DFT results

PET-OMAD-S (machine-learned potential) gives Na4Al3Ge in Pmm2 an energy of formation of 0.10 eV/atom.